Simulation summary

pristine Ag(111), ordered monolayer of the phosphonic acid C12H27O3P (R-PO(OH)2 → RPO3H* + ½ H2, R = dodecyl), 3.97 molecules per nm², 2 per cell / rev-vdW-DF2 (remark: not checked against measurements) / average reaction energy per adsorbate (uncoated surface and gas as reference, negative = favourable): -1.99 eV / area-normalized reaction energy with respect to the uncoated substrate and the vapor (negative values favorable): -7.9 eV/nm² / WF of the uncoated surface: 4.80 eV
α-In2Se3 homobilayer (both tetrahedrally coordinated sides at the interface) switching from AcBbA BcCaB to AcBbA CaAbC by interlayer sliding, at +4% biaxial strain, sites lettered from the bottom, anions in capitals / optB86b-vdW (remark: not checked against measurements; sensitive to the choice of valence shells) / shear domain wall energy (Frenkel-Kontorova model): 0.650 eV/nm / tensile DW energy (FK model): 1.165 eV/nm / domain wall width w_tensile (FK model): 4.98 nm
amorphous InGaZnO4, O atom (bonded to 2 Ga and 1 Zn; 3.90 Å from the defect) at interstitial H (charge -1; as H on metal; nearest metals Zn at 1.8 Å, In at 2.0 Å, Ga at 2.8 Å, Ga at 3.1 Å and In at 3.2 Å) / DFT-r2SCAN (remark: not checked against measurements; a learned potential made the glass; usually not the lowest form at this charge; without the cell's charged background, about 0.2 eV higher per unit of positive charge; with the core hole its sign may differ) / O 1s binding energy shift without final-state effects, relative to the O average in the defect-free film: 0.13 eV / O 1s binding energy shift in the initial-state approximation, relative to the same atom without the defect: 0.28 eV
pseudomorphic Ir on bare MgO(100) / r²SCAN+rVV10 / misfit strain ε_m of the film, referenced to its own fcc (100) (tensile positive): 9.4 % / lattice mismatch strain of the film against bcc (100) at the same volume per atom (positive if the film is stretched): -2.5 %
CHCHCHCHCH adsorbed on Al/Rh-terminated RhAl(110) / optB88-vdW//rev-vdW-DF2 (remark: the same calculation in rev-vdW-DF2 missed its lab check) / ΔE_f [CH4(g)/H2(g) reference]: 5.88 eV
bare Cu(111) surface, reaction Ru(EtCp)2 → C14H17Ru* + H* (by C-H scission; Ru(EtCp)2 = bis(ethylcyclopentadienyl)ruthenium) at a full inhibitor layer of acetic acid (bound by AcOH → C2H3O2* + ½ H2; 6.7 per nm²), less one molecule per cell,, 1.48 nm² cell / r²SCAN+rVV10 (remark: not checked against measurements; an unconfirmed saddle; the inhibitors move aside, over an unknown barrier) / transition-state level, with the zero of energy at the separated reactants: 1.02 eV / activation energy from the adsorbed state: 1.76 eV / ΔE_TS = E_TS(with inhibitor) − E_TS(without inhibitor), best site on each surface: 1.06 eV
bare Mo(211), recoil ejection of Mo from the surface, kick along the outward normal to the Mo atom, which has 8 Mo-Mo bonds to the surface and is outermost, 0.97 nm² cell at 0 K / r²SCAN molecular dynamics (remark: this method missed its lab check on differences between elements' cohesive energies; from the kinematics of one elastic head-on hit from behind, so not a sputtering threshold) / He ion energy at which the maximum energy transfer equals the threshold recoil energy: 46.3 eV / Ne ion energy at which the maximum energy transfer equals the threshold recoil energy: 12.4 eV / Ar ion energy at which the maximum energy transfer equals the threshold recoil energy: 8.58 eV / Kr ion energy at which the maximum energy transfer equals the threshold recoil energy: 7.16 eV / Xe ion energy at which the maximum energy transfer equals the threshold recoil energy: 7.30 eV / minimum electron kinetic energy needed to reach the recoil threshold: 250 keV
gas-phase reaction Hf(NiPr2)(OMe)3 → Hf(OMe)3 + NiPr2 / PBE0-D3(BJ) / Hf-N bond length to the leaving ligand in the reactant: 2.052 Å / sum of Wiberg-Mayer bond orders to the leaving ligand: 0.92 / relaxed stretching force constant of the bond being broken: 285 N/m / atoms-in-molecules (AIM) charge on the leaving ligand in the reactant: -0.60 e / vertical electronic dissociation energy (unrelaxed fragments): 401 kJ/mol
bare Ti(0001) surface, etch step CF4(g) → CF3 (on 3 Ti) + F (on 3 Ti) (CF4 breaking its C-F bond), 1.19 nm² cell / r²SCAN+rVV10 (remark: r2SCAN+rVV10's magnetism here may be an artefact) / ZPE(TS) − ZPE(adsorbed state): -0.06 eV / zero-point contribution to the energy of the transition state above the separated reactants: -0.06 eV / ZPE correction to E_ads before reaction: 0.01 eV / zero-point energy correction to the reaction energy, from separated reactants to product: -0.09 eV
reaction RuO3F2(g) → RuO3F(g) + F(g) / PBE0-D3(BJ)//ωB97X-D3(BJ) (remark: not checked against measurements) / bond dissociation energy at 0 K: 1.70 eV
Al(Me-amd)(C2H5)2 adsorbed on Al-terminated θ-CuAl2(001), Me-amd: N,N'-dimethylacetamidinate / rev-vdW-DF2 / ΔE_ZPE,ads: 0.03 eV / adsorbate net charge from Bader charge analysis: -1.67 e / adsorption-induced work function change at a coverage of one adsorbate per 1.83 nm²: -0.21 eV / ω_max of the adsorbate (harmonic): 3003 cm-1
gaseous TeHF, name: fluorohydridotellurium / PBE0-D3(BJ)//ωB97X-D3(BJ) (remark: not checked against measurements) / vertical ionization energy: 9.17 eV / adiabatic ionization energy: 9.11 eV / electron affinity at the fixed neutral geometry: 0.63 eV / anion VDE: 2.10 eV